Simulation summary

LiZnSbO4 (I-4, No. 82)
functional: DFT-PBEsol
CBM effective mass: 0.39 m_0

CsKAuAs (Ama2)
functional: DFT-r2SCAN
CBM effective mass: 0.64 m_0

Fr5CuO2S (P4/mmm, No. 123)
functional: DFT-PBEsol
CBM effective mass: 0.39 m_0

GaAl2Te3 (C2/m, No. 12)
functional: r2SCAN+D3(BJ)
CBM effective mass: 0.36 m_0

Hg3In3As2PSe3 (Cm, No. 8)
functional: DFT-HSE06
CBM effective mass: 0.03 m_0

NaIrS2 (R-3m, No. 166)
functional: DFT-PBEsol
CBM effective mass: 0.35 m_0

Ga5AlP4Sb2 (Pmm2, No. 25)
functional: MS1
remark: doubtful
CBM effective mass: 0.15 m_0

La2H2Te2SeS (Pm, No. 6)
functional: MS1
remark: doubtful
CBM effective mass: 1.63 m_0

Be3Zn2O5 (R3m)
functional: DFT-PBEsol
CBM effective mass: 0.50 m_0

K2BaMoWO8 (R3m, No. 160)
functional: r2SCAN-L
remark: doubtful
CBM effective mass: 5.57 m_0

ordered BaSe0.25Te0.75 (Cmmm, No. 65)
functional: DFT (LDA)
remark: doubtful
CBM effective mass: 0.38 m_0

MgSnTe2 (P3m1)
functional: BEEF-vdW
remark: doubtful
CBM effective mass: 0.36 m_0

AuCuGa2O4 (P-6m2, No. 187)
functional: WC
remark: doubtful: the gap is so narrow that the bands may be inverted
CBM effective mass: 0.41 m_0

BaSrSeTe (R3m, No. 160)
functional: DFT-HSE06
CBM effective mass: 0.38 m_0

NaCa2AsO (P4/mmm)
functional: mBJ
CBM effective mass: 0.33 m_0

BaAlSiN3 (P21, No. 4)
functional: HSEsol
CBM effective mass: 0.51 m_0

ZnCdAl4O8 (C2/m)
functional: DFT-PBEsol
CBM effective mass: 0.31 m_0

Sr2C3 (Pnnm)
functional: GLLB-SC
remark: doubtful
CBM effective mass: 0.63 m_0

InMgF3 (Pm-3m, No. 221)
functional: DFT-r2SCAN
CBM effective mass: 0.40 m_0

Cd2Zn2SSe3 (P3m1, No. 156)
functional: mTASK
CBM effective mass: 0.18 m_0

Sr3As2 (P-3m1, No. 164)
functional: PBEsol+D3
CBM effective mass: 0.15 m_0

BaYNO (P4/mmm, No. 123)
functional: DFT-r2SCAN
CBM effective mass: 0.30 m_0

SrCaSn4Se6 (C2/m)
functional: DFT-PBEsol
remark: doubtful
CBM effective mass: 0.15 m_0

Sr6Se3TeS2 (C2/m, No. 12)
functional: HLE16
remark: doubtful
CBM effective mass: 0.53 m_0

TlHSe (I4mm, No. 107)
functional: rev-vdW-DF2
remark: doubtful
CBM effective mass: 0.44 m_0

In5GaP4As2 (P1)
functional: DFT-r2SCAN
CBM effective mass: 0.06 m_0

Ba2AlIn3O8 (P3, No. 143)
functional: DFT-r2SCAN
CBM effective mass: 0.36 m_0

MgZn5Se4Te2 (P3m1, No. 156)
functional: PBEsol+U
CBM effective mass: 0.13 m_0

LaPdAs (F-43m)
functional: DFT-PBEsol
CBM effective mass: 0.39 m_0

RbTaSe2 (P-6m2, No. 187)
functional: SCAN
remark: doubtful
CBM effective mass: 0.58 m_0

TaPtIn (F-43m)
functional: DFT-PBEsol
CBM effective mass: 0.21 m_0

GaRhF6 (R-3)
functional: DFT-r2SCAN
CBM effective mass: 2.66 m_0